DFT results

Task: estimate the DFT (PBE) result for FeCo3 (P-6m2).
Answer: density of states within about 0.4 eV of the Fermi energy 1.098 states/eV per atom, spin polarization near the Fermi level -57.79 % and maximum spin magnetic moment on a single atom 2.475 μ_B

Task: estimate the DFT (PBEsol) result for HfSn3O8 (Pmmm).
Answer: electron effective mass m* 0.25 m_0